{"formula": "threefold-coordinated F adjacent to Sr in polar HfO2 at Δμ(O) = −2 eV", "xc": "VASP (PBEsol, Makov-Payne)", "remark": "Fermi level 2 eV below the conduction edge", "formation energy of the defect [eV]": -0.325}